DFT results

| compound | space group | theory | formation energy [eV/atom] |
|---|---|---|---|
| orthorhombic PtIrAlAs | Pmn2₁, orthorhombic | PBE | -0.53 |